DFT results

Crystal, Symmetry, Case, Theory, Remark, Result
La2Cu2O5 (lanthanum copper oxide), No. 55, "Cu-site Co, 1 of 8 replaced", r²SCAN, -, DOS within ~0.4 eV of E_F 0.075 states/eV per atom; spin polarisation in the vicinity of the Fermi level -12.00 %; M_tot per cell 2 Bohr magnetons; max. atomic spin moment m_s 2.279 Bohr magnetons
Ti3Si, Pm-3n, "neutral O interstitial, 32-atom cell", r²SCAN, -, DOS within ~0.4 eV of E_F 1.213 states/eV per atom
Sc2Cu2Zn3 intermetallic, No. 12, "Zn-site Al (12-fold site), 1 of 12 replaced", r²SCAN, -, DOS within ~0.4 eV of E_F 0.563 states/eV per atom
Hf2NbC3 (hafnium niobium carbide), No. 164, "Hf-site Ti, 1 of 8 replaced", vdW-DF-cx, -, DOS within ~0.4 eV of E_F 0.260 states/eV per atom
Nb2GaN (niobium gallium nitride), No. 194, "Ga-site Zn, 25% Zn doping", MVS, -, DOS within ~0.4 eV of E_F 0.442 states/eV per atom
CaHf3Pd12 intermetallic, No. 123, "neutral vacancy on the Hf sublattice (site 2 of 2), cell size N_atoms = 32", TASK, -, DOS within ~0.4 eV of E_F 0.476 states/eV per atom
RuO2, Pa-3, "Bi substituting for Ru, 25% Bi", r²SCAN+rVV10, -, DOS within ~0.4 eV of E_F 0.568 states/eV per atom
Pt6Zn8Al intermetallic, No. 148, "neutral interstitial C, cell size N_atoms = 30", GGA-PBEsol, -, DOS within ~0.4 eV of E_F 0.362 states/eV per atom
Ba5RhAu2 intermetallic, No. 55, "neutral vacancy on the Rh sublattice, cell size N_atoms = 32", GGA-PBEsol, -, DOS within ~0.4 eV of E_F 0.762 states/eV per atom
BaAu4Bi, F-43m, "Sr substituting for Ba, 25% Sr", GGA-PBEsol, -, DOS within ~0.4 eV of E_F 0.320 states/eV per atom
Ba2SrAlO, P4/mmm, -, HSE06, -, DOS within ~0.4 eV of E_F 0.509 states/eV per atom; Hill shear modulus 21.80 GPa; Hill-averaged Young's modulus 54.12 GPa; Γ-point frequency of the computational cell's topmost phonon branch 245.3 cm-1; VRH Poisson's ratio 0.241; polycrystalline longitudinal elastic wave velocity v_l 3.846 km s⁻¹
L10 RhV, -, "Rh-site Nb, 1 of 16 replaced", r²SCAN, -, DOS within ~0.4 eV of E_F 0.946 states/eV per atom
Fe8Co2Si (iron cobalt silicide), No. 12, -, r²SCAN+rVV10, -, DOS within ~0.4 eV of E_F 0.508 states/eV per atom; spin polarisation in the vicinity of the Fermi level -37.09 %; max. atomic spin moment m_s 2.816 Bohr magnetons
Pt7Cu intermetallic, No. 225, "Pt-site Ti (next to 2 Cu and 10 Pt), 1 of 28 replaced", optB88-vdW, -, DOS within ~0.4 eV of E_F 1.009 states/eV per atom
B2CCaPt2, No. 139, -, HSE06, -, DOS within ~0.4 eV of E_F 0.130 states/eV per atom
Ti2NbZn intermetallic, No. 139, "neutral vacancy on the Ti sublattice, cell size N_atoms = 36", HISS, -, DOS within ~0.4 eV of E_F 0.630 states/eV per atom
LaRhP (lanthanum rhodium phosphide), No. 109, "P-site Sb, 1 of 10 replaced", r²SCAN-L, -, DOS within ~0.4 eV of E_F 0.583 states/eV per atom
MnPd14Ga intermetallic, No. 123, "neutral interstitial N, cell size N_atoms = 32", HSE06, -, DOS within ~0.4 eV of E_F 0.543 states/eV per atom; spin polarisation in the vicinity of the Fermi level -34.59 %; M_tot per cell 13.92 Bohr magnetons; max. atomic spin moment m_s 4.448 Bohr magnetons
ordered YZn2Ga0.5Al1.5, No. 115, "neutral Ga on the Al site (4-fold site), cell size N_atoms = 30", GGA-PBEsol, -, DOS within ~0.4 eV of E_F 0.274 states/eV per atom
Sb3Se4, -, sheet, r²SCAN, doubtful, DOS within ~0.4 eV of E_F 0.370 states/eV per atom
Hf2S (dihafnium sulfide), No. 194, "Hf-site Ga, 1 of 16 replaced", GGA-PBEsol, -, DOS within ~0.4 eV of E_F 0.418 states/eV per atom
ScCu2Si2 (scandium copper silicide), No. 139, "Sc-site Zr, 1 of 5 replaced", LDA, -, DOS within ~0.4 eV of E_F 0.246 states/eV per atom
ZrRhAl2, P4/mmm, -, HISS+SOC, -, DOS within ~0.4 eV of E_F 0.424 states/eV per atom
ScIr2Ga4 intermetallic, No. 166, -, LAK, -, DOS within ~0.4 eV of E_F 0.386 states/eV per atom
La5Co2Sn intermetallic, No. 69, "Co-site Fe, 1 of 8 replaced", GGA-PBEsol, -, DOS within ~0.4 eV of E_F 1.010 states/eV per atom
Ti3NbSi2 (titanium niobium silicide), No. 42, -, GGA-PBEsol, -, DOS within ~0.4 eV of E_F 0.602 states/eV per atom; enthalpy of mixing ΔH_mix from the I4/mcm end members Ti2Si and Nb2Si -22.95 meV per atom
C5Si3TiW, No. 156, "C-site N (next to 1 Si and 3 Ti), 1 of 20 replaced", GGA-PBEsol, "doubtful: the cells may differ in a second way, such as a distortion that only some of them made, so their differences needn't come from the stated change", DOS within ~0.4 eV of E_F 0.302 states/eV per atom
Ca2Pd3Al4Ge (calcium palladium aluminum germanide), No. 115, "Ca-site Y, 1 of 8 replaced", optB88-vdW, -, DOS within ~0.4 eV of E_F 0.461 states/eV per atom
YCu4Ga8 intermetallic, No. 12, "neutral Ga on the Cu site, cell size N_atoms = 26", HSE12s, -, DOS within ~0.4 eV of E_F 0.243 states/eV per atom
CaRh2Ge2 (calcium rhodium germanide), No. 129, "neutral vacancy on the Rh sublattice (5-fold site), cell size N_atoms = 30", vdW-DF2, -, DOS within ~0.4 eV of E_F 0.458 states/eV per atom
Ta3MoAs3P, Cm, -, GGA-PBEsol, -, DOS within ~0.4 eV of E_F 0.370 states/eV per atom
VNi intermetallic, No. 62, "vanadium-site Ti (10-fold site), 1 of 16 replaced", GGA-PBEsol, -, DOS within ~0.4 eV of E_F 1.014 states/eV per atom